Computed values

## MgZn$_7$Ge$_4$O$_{16}$ in P2, no. 3
r2SCAN results
ΔH$_f$: -1.86 eV/atom

## M-NdTaO$_4$
r²SCAN0 results
ΔH$_f$: -3.56 eV/atom

## BeWO$_4$ in F$\bar{4}$3m, no. 216
HSEsol results
ΔH$_f$: -2.38 eV/atom

## SrPb2S3 in Immm
r²SCAN+rVV10 results
ΔH$_f$: -1.28 eV/atom